- amorphous HfO2 with 6.7 F atoms/nm², F atom (bonded to Si) of intact adsorbed SiF4, surface coverage 0.84 nm⁻²: PBEsol ΔSCF on r2SCAN+rVV10 geometries (remark: its lab check passed, but had no case like this; one small patch, and a learned potential made the glass; the surface is metastable, as it has a lower form; a bond of the surface opens) F 1s core-level binding energy (CLBE, from the surface's pre-adsorption vacuum level, aligned to one measured peak) 692.04 eV